First-principles data

Q: What does r²SCAN give for Rh_Pt (site 3 of 3) in a sheet of ordered PtS1.5Se0.5 (1/12 substitution)?
A: The electron work function is 6.31 eV.

Q: What does HSE give for a (10-11) film of Al (about 11 Å thick, with Cu for the outermost Al)?
A: The electron work function is 4.31 eV.

Task: estimate the vdW-DF-C09 result for the (100) surface of tetragonal PtRh2Fe (space group I-4m2, #119) (3.8 Å thick layer).
Answer: electron work function 4.96 eV

Q: What does BEEF-vdW give for the (010) surface of orthorhombic RuTaSi (space group Pnma, #62) (5.8 Å thick layer)?
A: The electron work function is 4.87 eV.

Q: What does GGA-PBEsol give for the (100) surface of tetragonal ZnPt2TiLa (space group I-4m2, #119) (8.1 Å thick layer)?
A: The electron work function is 3.71 eV.

Task: estimate the r²SCAN+SOC result for the (11-20) surface of rhombohedral ZnPtSrBa (space group R3m, #160) (4.4 Å thick layer).
Answer: electron work function 2.51 eV

Task: estimate the r²SCAN result for a (001) film of LaIrGe2 (about 9 Å thick, with Pt for the outermost Ir).
Answer: electron work function 3.97 eV

Task: estimate the GGA-PBEsol result for the (001) surface of orthorhombic ZnSr (space group Pnma, #62) (6.2 Å thick layer).
Answer: electron work function 2.78 eV